{"formula": "VS₂", "sg": "P4₂/mnm, no. 136", "case": "(1 0 0)-oriented surface, 14.2-Å-thick slab", "xc": "DFT-PBE", "density of states within about 0.2 eV of the Fermi level [states/eV per atom]": 0.810}
{"formula": "La₂MnGa₆", "sg": "Fm3̄m, no. 225", "case": "(1 1 1)-oriented surface, 5.1-Å-thick slab", "xc": "PW91", "density of states within about 0.2 eV of the Fermi level [states/eV per atom]": 0.706, "spin polarisation near the Fermi level [%]": 0.51, "largest spin moment on one atom [μB]": 3.259}
{"formula": "ScV₄N₅", "sg": "P4/mmm, no. 123", "case": "(1 0 1)-oriented surface, 8.5-Å-thick slab", "xc": "DFT-PBEsol", "remark": "doubtful: the cells may differ in a second way, such as a distortion that only some of them made, so their differences needn't come from the stated change", "density of states within about 0.2 eV of the Fermi level [states/eV per atom]": 0.628}
{"formula": "NiAs-type IrSn", "sg": "P6₃/mmc, no. 194", "case": "(101̄0)-oriented surface, 3.5-Å-thick slab", "xc": "DFT-PBEsol", "density of states within about 0.2 eV of the Fermi level [states/eV per atom]": 1.050}
{"formula": "Ag", "case": "(0001)-cut slab, roughly 7 Å in thickness, outermost Ag sites occupied by Cu", "xc": "PBEsol+D3(BJ)", "remark": "doubtful", "density of states within about 0.2 eV of the Fermi level [states/eV per atom]": 0.353}
{"formula": "bcc Sr", "xc": "DFT-r2SCAN", "density of states within about 0.2 eV of the Fermi level [states/eV per atom]": 1.617, "mean Fermi velocity [10⁵ m/s]": 2.966}
{"formula": "MoNiSi", "sg": "F-43m", "case": "(110) surface, 3.9 Å film", "xc": "DFT-PBEsol", "remark": "doubtful", "density of states within about 0.2 eV of the Fermi level [states/eV per atom]": 0.677}
{"formula": "NbVCO", "sg": "R3m, no. 160", "xc": "PBEsol+U", "density of states within about 0.2 eV of the Fermi level [states/eV per atom]": 0.450, "mean Fermi velocity [10⁵ m/s]": 4.450}
{"formula": "MnP-type NiGe", "case": "(0 1 0)-oriented surface, 6.9-Å-thick slab", "xc": "r2SCAN+rVV10", "density of states within about 0.2 eV of the Fermi level [states/eV per atom]": 0.469}
{"formula": "CuAuTe", "sg": "Cmcm, no. 63", "case": "(0 1 0)-oriented surface, 17.7-Å-thick slab", "xc": "DFT (LDA)", "density of states within about 0.2 eV of the Fermi level [states/eV per atom]": 0.226}
{"formula": "CrB-type MoB", "case": "(0 0 1)-oriented surface, 6.1-Å-thick slab", "xc": "DFT-PBEsol", "density of states within about 0.2 eV of the Fermi level [states/eV per atom]": 0.670}
{"formula": "LiZn", "case": "(001)-cut slab, roughly 7 Å in thickness, outermost Li sites occupied by Cd", "xc": "WC", "remark": "doubtful", "density of states within about 0.2 eV of the Fermi level [states/eV per atom]": 0.311}
{"formula": "TaPbSe₂", "sg": "P6̄m2, no. 187", "case": "(112̄0)-oriented surface, 10.2-Å-thick slab", "xc": "AM05", "remark": "doubtful", "density of states within about 0.2 eV of the Fermi level [states/eV per atom]": 0.345}
{"formula": "WC-type MoP", "xc": "RPBE", "density of states within about 0.2 eV of the Fermi level [states/eV per atom]": 0.401, "mean Fermi velocity [10⁵ m/s]": 6.079}
{"formula": "CoAgSi₄", "sg": "R3̄m, no. 166", "case": "(112̄0)-oriented surface, 3.8-Å-thick slab", "xc": "DFT-PBEsol", "density of states within about 0.2 eV of the Fermi level [states/eV per atom]": 0.592}
{"formula": "CoPtNi", "sg": "P4/nmm, no. 129", "case": "(1 0 0)-oriented surface, 6.6-Å-thick slab", "xc": "DFT-PBE", "density of states within about 0.2 eV of the Fermi level [states/eV per atom]": 1.330, "spin polarisation near the Fermi level [%]": -69.33, "largest spin moment on one atom [μB]": 1.994}